* Ca2AlO4 (space group I4/mmm): DFT-PBEsol electronic density of states near the Fermi level (within about 0.4 eV) 0.735 states/eV per atom
* Pb5S3SeTe (space group Imm2), (100) surface, 8.5 Å film: HISS+SOC ionization potential (IP) 4.67 eV
* Mg5CdY8Ag2 (space group I4/mmm): DFT-PBEsol computed energy gap 0.00 eV
* palmierite-type Ba3Nb2O8 (space group R-3m), O-site Si (2-fold site), 1 in 32: hybrid DFT (HSE06) (remark: doubtful: two programs disagree under PBEsol) largest atomic spin magnetic moment 0.660 μB
* LaCuCoP2 (space group I-4m2), (100) surface, 5.9 Å film: rMS-RPBEl (remark: doubtful: it includes the strain energy of another functional's geometry) surface energy γ 1.15 J/m²
* (100) Pt8Ge surface (space group I4/mmm), 16.5 Å film: DFT-PBEsol electronic density of states near the Fermi level (within about 0.2 eV) 1.048 states/eV per atom
* Ti2RuAl3 (space group P6_3/mmc), neutral Ti vacancy, 36-atom cell: rev-vdW-DF2 electronic density of states near the Fermi level (within about 0.4 eV) 0.870 states/eV per atom
* Ni, substitutional Sb dopant, 1 in 27: DFT (r2SCAN) electronic density of states near the Fermi level (within about 0.4 eV) 1.170 states/eV per atom, degree of spin polarisation around EF -71.91 %, largest atomic spin magnetic moment 0.814 μB